Within LDA, Li3SrAlTe4 [P-43m, cubic] ((001) in-plane biaxial strain of -2%) is found to have a me* of 0.31 m_0.
Within GLLB-SC, BaAg2SnS4 [I222, orthorhombic] is found to have a me* of 0.35 m_0.
K2Sn2Se5 [C2/c, monoclinic] was studied in PBEsol, where its me* equals 0.22 m_0.
Within PBEsol, Sc2O3 [C2/m, monoclinic] (uniaxial [001] strain of -1.2%) is found to have a me* of 2.68 m_0.
HfSiN2O [Cc, monoclinic] was studied in PBE, where its me* equals 0.83 m_0.
Zr2Br5Cl3 [P1] (+1.2% biaxial strain in the (010) plane) was studied in GLLB-SC (remark: doubtful), where its me* equals 3.66 m_0.
t-Se ((0001) in-plane biaxial strain of +1.6%) was studied in LDA, where its me* equals 0.08 m_0.
BeS2 [Cccm, orthorhombic] was studied in PBEsol, where its me* equals 0.27 m_0.